{"compound": "KAuH2", "space_group": "R-3m", "method": "HSE06", "average volume per atom [Å³ per atom]": 22.7}
{"compound": "rhombohedral Cl6Li2Re", "space_group": "R-3", "method": "HSE06+D3(BJ)", "formation enthalpy [eV/atom]": -1.41}